Simulation summary

Within PBEsol + Landauer transport, Co substituting for Ni at the Σ3 (111)[1-10] symmetric tilt grain boundary in CsCl-type NiAl (segregant areal density 3.52 nm^-2) (remark: the same calculation in r2SCAN missed its lab check on pure metals' clean boundaries; what a magnetic solute adds depends strongly on the functional; the functionals differ on the solute's moment; may not be converged; its magnetic state is unsure) is found to have a specific resistance for spin-up electrons of 1.57 fΩ m² and an AR_↓ of 1.57 fΩ m².